{"formula": "the gas-phase dissociation CF3CH2OH → CF3 + CH2OH", "case": "parent molecule: 2,2,2-trifluoroethanol", "xc": "PBE0-D3(BJ)//ωB97X-D3(BJ)", "remark": "not checked against measurements", "bond dissociation energy at 0 K [eV]": 3.88}